Simulation summary

Calculations on CH3CHCHC(CH3)O adsorbate on the aluminum-terminated (001) face of θ-CuAl2 with r2SCAN+rVV10//rev-vdW-DF2 (remark: the same calculation in rev-vdW-DF2 missed its lab check) yield a chemisorption or physisorption energy (negative if bound) of -2.66 eV and a formation energy referenced to gas-phase CH4, H2O and H2 of 3.42 eV. With r2SCAN, we obtain for the N_O–N_O center in monoclinic gallium oxide (charge 0, at a 3-fold site of O, C2h symmetry, atom: one of the defect's two N, with 1 N and 3 Ga as neighbours) an Einstein frequency along the stiffest axis (all other atoms fixed) of 668 cm⁻¹, a middle principal Einstein frequency of the atom with the rest of the lattice held fixed of 666 cm⁻¹ and an Einstein-oscillator wavenumber ν̃_E for one atom vibrating along its axis of smallest force constant in an otherwise rigid lattice of 625 cm⁻¹. With rev-vdW-DF2, we obtain for direct dissociation of CH* to adsorbed C and adsorbed H over Ru(10-11) (remark: not checked against measurements) a ΔE_rxn (species adsorbed separately) of -0.12 eV. Calculations on an O atom (bonded to 1 In, 1 Ga and 2 Zn at 1.85 to 2.23 Å) in a-InGaZnO4 (defect-free, quenched sample 4) with LAK on r2SCAN geometries (remark: such values missed their lab check; a learned potential made the glass) yield a C_Q (e²qQ/h) of ¹⁷O of 2.19 MHz. Calculations on the reaction tmm* → CH2CCH2* + CH2* on Cu(111) (tmm: trimethylenemethane) with harmonic transition-state theory on RPBE//rev-vdW-DF2 (remark: the saddle has no imaginary mode on a rigid slab) yield a log10 k_fwd (s⁻¹) at 200 °C of -8.7, a log10 k_fwd (s⁻¹) at 300 °C of -4.9, a log10 k_fwd (s⁻¹) at 400 °C of -2.3 and a log10 of the backward rate constant in site⁻¹ s⁻¹ at 300 °C and unit coverages of 9.8. With ωB97X-D3(BJ), we obtain for gaseous AlMe(PH3) (name: methyl(phosphine)aluminium) a distance between Al and C of 2.016 angstrom, a distance between Al and P of 3.036 angstrom and a θ_C-Al-P of 78 deg. Calculations on the gas-phase protolysis MoO2Cl2 + HCOOH → MoO2(HCOO)Cl + HCl with CCSD(T)//ωB97X-D3(BJ) (remark: the same calculation in ωB97M-V missed its lab check on transition metals' reaction enthalpies) yield a reaction enthalpy ΔH_r (298 K) of 14.2 kJ/mol. With rev-vdW-DF2, we obtain for the conversion of adsorbed CH3CH2C(O)CHCCHC and adsorbed oxygen into adsorbed CH3CH2C(O)CHCCC and adsorbed OH on Ir(211) (remark: not checked against measurements) a ΔE_rxn (species adsorbed separately) of 0.46 eV. With ωB97M-V//r2SCAN+rVV10, we obtain for the reaction O-H* + SiMe3(NMe2) → O-SiMe3* + HNMe2 (SiMe3(NMe2) = (dimethylamino)trimethylsilane) on a-HfO2 (6.7 OH/nm²) (1.19 nm² cell) (remark: not checked against measurements; one patch of a glass that a learned potential made; other bonds change too) a reaction energy including product desorption, relative to the separated reactants of -0.43 eV and a gaseous product desorption energy of 0.65 eV. With rev-vdW-DF2//r2SCAN+rVV10, we obtain for the reaction N-H* + RuCp2 → N-Ru(C5H5)* + CpH (RuCp2 = bis(cyclopentadienyl)ruthenium) on AlN(0001), with NH2 on three in four of the top Al atoms and NH3 on the rest (1.00 nm² cell) (remark: not checked against measurements; the gaseous product is hardly bound there; the polar slab has an unscreened field) an E(adsorbed products) − E(separated reactants) of 3.02 eV. Calculations on C-doped Rh(111)/bilayer graphene coincidence interface (one solute atom per 0.81 nm², matched at 13:16 surface cells, rotated by 13.9°, graphene strained by -1.6% and -1.6%) with r2SCAN+rVV10 (remark: the same calculation in r2SCAN missed its lab check; an idealized interface, with no sites tried inside the graphene; the host has moments that may be an artifact; may not be fully relaxed) yield a Rice-Wang strengthening energy per solute atom (positive = strengthening, negative = embrittling), solute remaining on the Rh surface of -0.30 eV and a change in work of separation per area for cleavage that leaves the solute on rhodium of -0.06 J/m^2. With PBE0-D3(BJ)//ωB97X-D3(BJ), we obtain for the gas-phase ion-pair dissociation e⁻ + LaOCl → LaO⁺ + Cl⁻ + e⁻ (remark: not checked against measurements) a thermodynamic threshold energy at 0 K of 6.64 eV. Calculations on wurtzite GaN co-doped with Mg (25% of cation sites) and W (8.33% of cation sites) (stress-free, one quasi-random Ga32Mg12W4N48 cell, single domain) with HSE06 (remark: the same calculation in r2SCAN+rVV10 missed its lab check) yield a d33 of 4.6 pm/V, a d31 of -1.9 pm/V, a d15 of -2.9 pm/V and a substrate-clamped piezoelectric response d33,f along c of 3.34 pm/V. With LAK + Boltzmann transport with a constant mean free path, we obtain for hexagonal BaCuP (P63/mmc, hexagonal) (r2SCAN structure) (remark: not checked against measurements) an orbital magnetoresistance with the field perpendicular to the current (three-axis average, field × mean free path = 100 T nm) of 1.7 %, an orbital magnetoresistance with the field perpendicular to the current (three-axis average, field × mean free path = 1000 T nm) of 130 %, an ordinary (orbital) longitudinal magnetoresistance averaged over three axes at a field–mean-free-path product of 100 T nm of 0.048 % and an ordinary (orbital) longitudinal magnetoresistance averaged over three axes at a field–mean-free-path product of 1000 T nm of 1.2 %. With PBEsol ΔSCF on r2SCAN+rVV10 geometries, we obtain for a Cl atom (in Cl3Hf; bonded to Hf; Cl-Hf 2.32 Å) of the adsorbed product of the step HfCl4 → HfCl3* + Cl* on pristine bixbyite-type In2O3(111) (coverage 0.56 per nm²) (remark: not checked against measurements; the product may have lower forms) a Cl 2p3/2 binding energy shift relative to Cl bonded to Hf in gas-phase HfCl4 of -2.41 eV. With r2SCAN, we obtain for a hole-induced peroxide defect (self-trapped holes, net charge +2) in amorphous In-Ga-Zn oxide of atomic ratio In:Ga:Zn = 1:1:2 (charge +2, as a peroxide ion, with O bonded to Ga at 1.89 Å, Zn at 2.08 Å, and O bonded to Zn at 2.15 Å, In at 2.17 Å, In at 2.37 Å) (remark: a learned potential made the glass; the holes would rather be in the valence band) a bond length d(O-O) of 1.492 angstrom, a maximum harmonic wavenumber ν̃_max of the defect atoms, host held fixed of 841 cm⁻¹ and an average partial charge of that oxygen from Bader analysis of -0.70 e.